Compound  Case  Theory  IE_ad [eV]
gaseous n-C3F7  name: heptafluoropropyl radical  PBE0-D3(BJ)//ωB97X-D3(BJ)  9.18